Simulation summary

InGaZnO$_4$ in a low-density amorphous state at 5.53 g/cm³, O atom (bonded to 1 Ga and 2 Zn; 1.70 Å from the defect) at an O vacancy holding two H (charge +2; as one H on metal and a hydroxyl; the missing O was bonded to 2 In and 1 Zn; nearest metals In at 2.1 Å, In at 2.1 Å, Zn at 2.6 Å, Zn at 3.6 Å and Zn at 3.6 Å) / LAK on r2SCAN geometries (remark: such values missed their lab check; a learned potential made the glass) / quadrupole coupling C_Q of ¹⁷O: 3.14 MHz